Task: estimate the r2SCAN result for CuAuGa2O4 (P-6m2) (absolute temperature 600 K).
Answer: 50% thermal conductivity accumulation frequency 67 cm⁻¹ and 90% thermal conductivity accumulation frequency 235 cm⁻¹

Task: estimate the r2SCAN+rVV10 result for Cs2PoI6 (Fm-3m).
Answer: constant-volume specific heat (Cv, 298 K) 0.180 kJ/(kg K)